DFT results

1. Al2SiO5 in C2/c: PBEsol energy relative to the P$\bar{1}$ phase 52.01 meV per atom